Computed values

At the r²SCAN level, Ru2WO6 (space group P-421m) (no spin) shows a density of 8.31 g/cm³, a cohesive energy of 5.75 eV/atom and a states at Fermi level of 0.401 per eV per atom. At the r²SCAN+U level, rhombohedral BiNi₂ScO₆ (space group R3) shows a calculated least direct gap of 1.62 eV.